DFT results

According to r2SCAN, LiSnTe2 in C2/c has a V/N of 27.9 Å³/atom.